| crystal | symmetry | case | method | result |
|---|---|---|---|---|
| Ti2Ta3Nb3C4 | P3m1 | -1.5% uniaxial strain along [0001], other dimensions held | r2SCAN | N(E) within ~0.4 eV of EF 0.502 states/eV per atom; strain energy 4.343 meV atom⁻¹; uniaxial normal stress (compression negative) -6.940 GPa |
| LiAlS2 | #156 | - | PBE | N(E) within ~0.4 eV of EF 0.281 states/eV per atom |